Computed values

## non-crystalline In–Ga–Zn oxide with [In]:[Ga]:[Zn] = 1:4:1, O atom (bonded to 2 In and 2 Ga at 1.82 to 2.22 Å), sample 3, generated by quenching, no defect introduced
DFT (r2SCAN) results
remark: such values missed their lab check; a learned potential made the glass
C_Q (e²qQ/h) of ¹⁷O: -2.17 MHz
asymmetry parameter η of the electric field gradient tensor: 0.16

## amorphous InZnO_x (In/Zn = 1/2), O atom (bonded to 3 In and 1 Zn; to 2 In and 2 Zn without the defect; 3.05 Å from the defect) at an O vacancy holding one H (charge -1; as H on metal; the missing O was bonded to 1 In and 3 Zn; nearest metals Zn at 1.9 Å, Zn at 2.1 Å, In at 2.3 Å, Zn at 2.4 Å and Zn at 2.8 Å)
LAK on r2SCAN geometries results
remark: such values missed their lab check; a learned potential made the glass; it may ionize in a larger cell; metals trap two of the electrons, and in HSE06 such forms are almost never as stable as charge +1
C_Q (e²qQ/h) of ¹⁷O: 2.13 MHz

## amorphous In-Ga-Zn oxide (In:Ga:Zn = 1:3:6), O atom (bonded to 1 Ga and 2 Zn; 3.21 Å from the defect) at interstitial H (charge +1; as a hydroxyl; nearest metals Zn at 2.3 Å, Ga at 2.5 Å, Ga at 2.6 Å, Zn at 2.7 Å and Ga at 3.1 Å)
LAK on r2SCAN geometries results
remark: such values missed their lab check; a learned potential made the glass
C_Q (e²qQ/h) of ¹⁷O: -4.33 MHz

## non-crystalline In–Ga–Zn oxide with [In]:[Ga]:[Zn] = 3:2:1, O atom (bonded to 2 In, 1 Ga and 1 Zn at 1.91 to 2.40 Å), sample 3, generated by quenching, no defect introduced
HSE06 on r2SCAN geometries results
remark: such values missed their lab check; a learned potential made the glass
C_Q (e²qQ/h) of ¹⁷O: 4.65 MHz

## amorphous GaZnO_x (Ga/Zn = 1/5), O atom (bonded to 1 Ga and 2 Zn; to 1 Ga and 3 Zn without the defect; 2.87 Å from the defect) at an O vacancy (charge 0; the missing O was bonded to 1 Ga and 2 Zn; nearest metals Zn at 1.6 Å, Zn at 1.6 Å, Ga at 1.6 Å, Zn at 3.2 Å and Zn at 3.4 Å)
DFT (r2SCAN) results
remark: such values missed their lab check; a learned potential made the glass; the sign means little, as η is near 1
C_Q (e²qQ/h) of ¹⁷O: 4.59 MHz
asymmetry parameter η of the electric field gradient tensor: 0.94

## amorphous InGaO_x (In/Ga = 3/1), O atom (bonded to 2 In and 1 Ga; 2.08 Å from the defect) at an O vacancy (charge 0; the missing O was bonded to 2 In and 2 Ga; nearest metals Ga at 1.7 Å, In at 2.3 Å, Ga at 2.4 Å, In at 2.5 Å and Ga at 3.5 Å)
DFT (r2SCAN) results
remark: such values missed their lab check; a learned potential made the glass; the structure isn't a minimum in HSE06; it may ionize in a larger cell
C_Q (e²qQ/h) of ¹⁷O: 6.47 MHz
asymmetry parameter η of the electric field gradient tensor: 0.59

## amorphous In-Ga-Zn oxide (In:Ga:Zn = 2:1:2), O atom (bonded to 1 In, 1 Ga and 1 Zn; 1.80 Å from the defect) at interstitial H (charge -1; as a hydroxyl; nearest metals Zn at 2.4 Å, In at 2.5 Å, Zn at 2.6 Å, Zn at 3.0 Å and In at 3.0 Å)
HSE06 on r2SCAN geometries results
remark: such values missed their lab check; a learned potential made the glass; it may ionize in a larger cell; metals trap two of the electrons, and in HSE06 such forms are almost never as stable as charge +1; includes a lasting rearrangement of the glass
C_Q (e²qQ/h) of ¹⁷O: 3.98 MHz

## non-crystalline In–Ga–Zn oxide with [In]:[Ga]:[Zn] = 2:3:1, O atom (bonded to 1 In, 2 Ga and 1 Zn at 1.89 to 2.18 Å), sample 7, generated by quenching, no defect introduced
DFT (r2SCAN) results
remark: such values missed their lab check; a learned potential made the glass; the sign means little, as η is near 1
C_Q (e²qQ/h) of ¹⁷O: 2.10 MHz
asymmetry parameter η of the electric field gradient tensor: 0.95

## amorphous GaZnO_x (Ga/Zn = 2/1), O atom (bonded to 3 Ga; 2.85 Å from the defect) at interstitial H (charge +1; as a hydroxyl; nearest metals Zn at 2.3 Å, Ga at 2.4 Å, Zn at 2.5 Å, Ga at 2.7 Å and Ga at 3.2 Å)
LAK on r2SCAN geometries results
remark: such values missed their lab check; a learned potential made the glass; includes a lasting rearrangement of the glass
C_Q (e²qQ/h) of ¹⁷O: 5.79 MHz

## amorphous InGaZnO4 cooled from the melt at 3 K/ps, O atom (bonded to 1 In, 1 Ga and 2 Zn; 2.91 Å from the defect) at an O vacancy (charge +2; the missing O was bonded to 2 In and 1 Ga; nearest metals Ga at 2.3 Å, In at 2.5 Å, Zn at 2.6 Å, In at 2.9 Å and Zn at 3.2 Å)
LAK on r2SCAN geometries results
remark: such values missed their lab check; a learned potential made the glass; includes a lasting rearrangement of the glass
C_Q (e²qQ/h) of ¹⁷O: 4.21 MHz

## amorphous In-Ga oxide (In:Ga = 2:1), O atom (bonded to 2 In and 1 Ga at 1.84 to 2.13 Å), defect-free, quenched sample 8
HSE06 on r2SCAN geometries results
remark: such values missed their lab check; a learned potential made the glass
C_Q (e²qQ/h) of ¹⁷O: 6.39 MHz

## non-crystalline In–Ga–Zn oxide with [In]:[Ga]:[Zn] = 1:1:4, O atom (bonded to 4 Zn; 3.73 Å from the defect) at an O vacancy (charge 0; the missing O was bonded to 1 Ga and 2 Zn; nearest metals Ga at 1.5 Å, Zn at 1.7 Å, Zn at 2.2 Å, Zn at 3.1 Å and Zn at 3.2 Å)
HSE06 on r2SCAN geometries results
remark: such values missed their lab check; a learned potential made the glass
C_Q (e²qQ/h) of ¹⁷O: -2.35 MHz